First-principles data

AlB2 in P6/mmm by r²SCAN => G 125 GPa, E 309 GPa [expt.: Young's modulus = 500 GPa (platelet)]
KScO2 in R-3m by r²SCAN => G 69.3 GPa, E 172 GPa